cubic SnIrTa (F$\bar{4}$3m, #216) by PBE0 → volume 19.6 Å³/atom